Calculated properties

We ran r2SCAN+rVV10 on perovskite-phase SrHfO3 with La occupying 1 of the Sr sites and N occupying 1 of the O sites in 8 formula units (unstressed, most stable arrangement identified, Pm space group) (remark: not checked against measurements) and found that its mean bond length of Sr is 2.684 Å, its shortest bond of Sr is 2.485 Å, its effective coordination number of Sr is 8.1, its largest displacement of Sr from its ideal site is 0.22 Å, its mean bond length of La is 2.592 Å and its shortest bond of La is 2.353 Å.
We ran r2SCAN+rVV10 on perovskite SrTiO3 with 4 Ca for Sr in 8 formula units (one quasi-random cell, (001) film at +2% biaxial strain, space group Pm) (remark: not checked against measurements; for one orientation of the dopants) and found that its mean bond length of Sr is 2.692 Å, its shortest bond of Sr is 2.472 Å, its effective coordination number of Sr is 10.2, its largest displacement of Sr from its ideal site is 0.18 Å, its mean bond length of Ca is 2.508 Å and its shortest bond of Ca is 2.355 Å.
When Ruddlesden-Popper Sr3Ti2O7 with 2 Al for Ti and 1 O vacancy in 2 formula units (lowest arrangement found, stress-free, space group Cmmm) is calculated with r2SCAN+rVV10 (remark: not checked against measurements), the mean bond length of Sr is 2.659 Å, the shortest bond of Sr is 2.433 Å, the effective coordination number of Sr is 9.2, the largest displacement of Sr from its ideal site is 0.01 Å, the mean bond length of Ti is 1.964 Å and the shortest bond of Ti is 1.922 Å.
When Ruddlesden-Popper Sr2TiO4 with 1 Ti replaced by Hf per 4 formula units (P4/m symmetry, under stress-free conditions) is calculated with r2SCAN+rVV10 (remark: not checked against measurements), the mean bond length of Sr is 2.668 Å, the shortest bond of Sr is 2.441 Å, the effective coordination number of Sr is 8.3, the largest displacement of Sr from its ideal site is 0.11 Å, the mean bond length of Hf is 2.048 Å and the shortest bond of Hf is 2.028 Å.
When a (111) SrTiO3/CaHfO3 perovskite SL (alternating 1 and 1 cation planes, zero stress, space group Pc) is calculated with r2SCAN+rVV10 (remark: not checked against measurements), the mean bond length of Sr is 2.652 Å, the shortest bond of Sr is 2.474 Å, the effective coordination number of Sr is 8.8, the largest displacement of Sr from its ideal site is 0.13 Å, the mean bond length of Ca is 2.506 Å and the shortest bond of Ca is 2.377 Å.
When perovskite SrHfO3 ((001) film at +3% biaxial strain, space group Pnma) is calculated with r2SCAN+rVV10 (remark: not checked against measurements), the mean bond length of Sr is 2.750 Å, the shortest bond of Sr is 2.558 Å, the effective coordination number of Sr is 8.5, the largest displacement of Sr from its ideal site is 0.12 Å, the mean bond length of Hf is 2.099 Å and the shortest bond of Hf is 2.054 Å.
We ran r2SCAN+rVV10 on perovskite SrHfO3 with 2 Sc for Hf and 1 O vacancy in 8 formula units (lowest arrangement found, stress-free, space group Pm) (remark: not checked against measurements) and found that its mean bond length of Sr is 2.687 Å, its shortest bond of Sr is 2.498 Å, its effective coordination number of Sr is 7.9, its largest displacement of Sr from its ideal site is 0.19 Å, its mean bond length of Hf is 2.077 Å and its shortest bond of Hf is 2.056 Å.
We ran r2SCAN+rVV10 on perovskite SrTiO3 with 1 La for Sr and 1 Al for Ti in 4 formula units (lowest arrangement found, stress-free, space group P2) (remark: not checked against measurements) and found that its mean bond length of Sr is 2.712 Å, its shortest bond of Sr is 2.595 Å, its effective coordination number of Sr is 11.3, its largest displacement of Sr from its ideal site is 0.08 Å, its mean bond length of La is 2.667 Å and its shortest bond of La is 2.556 Å.
We ran r2SCAN+rVV10 on Ruddlesden-Popper Sr2HfO4 (stress-free, space group P42/ncm) (remark: not checked against measurements) and found that its mean bond length of Sr is 2.627 Å, its shortest bond of Sr is 2.404 Å, its effective coordination number of Sr is 6.6, its largest displacement of Sr from its ideal site is 0.13 Å, its mean bond length of Hf is 2.071 Å and its shortest bond of Hf is 2.051 Å.
When perovskite SrHfO3 with 1 Sr vacancy and 1 O vacancy in 8 formula units (lowest arrangement found, stress-free, space group Pm) is calculated with r2SCAN+rVV10 (remark: not checked against measurements), the mean bond length of Sr is 2.688 Å, the shortest bond of Sr is 2.505 Å, the effective coordination number of Sr is 8.4, the largest displacement of Sr from its ideal site is 0.26 Å, the mean bond length of Hf is 2.062 Å and the shortest bond of Hf is 1.951 Å.
We ran r2SCAN+rVV10 on perovskite SrTiO3 with 1 Al for Ti and 1 interstitial H in 8 formula units (lowest arrangement found, stress-free, space group P1) (remark: not checked against measurements) and found that its mean bond length of Sr is 2.731 Å, its shortest bond of Sr is 2.572 Å, its effective coordination number of Sr is 11.4, its largest displacement of Sr from its ideal site is 0.12 Å, its mean bond length of Ti is 1.946 Å and its shortest bond of Ti is 1.813 Å.
We ran r2SCAN+rVV10 on SrHfO3 perovskite with 1 Mg on Hf sites and 1 oxygen vacancy per 8 f.u. (most favorable arrangement found, P1 symmetry, no external stress) (remark: not checked against measurements) and found that its mean bond length of Sr is 2.692 Å, its shortest bond of Sr is 2.493 Å, its effective coordination number of Sr is 8, its largest displacement of Sr from its ideal site is 0.20 Å, its mean bond length of Hf is 2.066 Å and its shortest bond of Hf is 1.889 Å.
When a (111) SrTiO3/CaTiO3 perovskite SL (1 and 1 cation planes in turn, stress-free, space group Pmn21) is calculated with r2SCAN+rVV10 (remark: not checked against measurements), the mean bond length of Sr is 2.663 Å, the shortest bond of Sr is 2.464 Å, the effective coordination number of Sr is 10.3, the largest displacement of Sr from its ideal site is 0.07 Å, the mean bond length of Ca is 2.536 Å and the shortest bond of Ca is 2.420 Å.
We ran r2SCAN+rVV10 on SrTiO3 perovskite (I4cm film in (001) orientation, strained -1% along both in-plane directions) (remark: not checked against measurements) and found that its mean bond length of Sr is 2.724 Å, its shortest bond of Sr is 2.598 Å, its effective coordination number of Sr is 11.4, its largest displacement of Sr from its ideal site is 0.05 Å, its mean bond length of Ti is 1.943 Å and its shortest bond of Ti is 1.894 Å.
When Ruddlesden-Popper Sr3Ti2O7 with 1 Ti replaced by Zr per 2 formula units (C2, fully optimized at zero pressure) is calculated with r2SCAN+rVV10 (remark: not checked against measurements), the mean bond length of Sr is 2.688 Å, the shortest bond of Sr is 2.449 Å, the effective coordination number of Sr is 9.1, the largest displacement of Sr from its ideal site is 0.12 Å, the mean bond length of Zr is 2.067 Å and the shortest bond of Zr is 2.057 Å.
We ran r2SCAN+rVV10 on Ruddlesden-Popper-type Sr3Sn2O7 (stress-free, space group Cmc21) (remark: not checked against measurements) and found that its mean bond length of Sr is 2.643 Å, its shortest bond of Sr is 2.422 Å, its effective coordination number of Sr is 7.4, its largest displacement of Sr from its ideal site is 0.15 Å, its mean bond length of Sn is 2.054 Å and its shortest bond of Sn is 2.045 Å.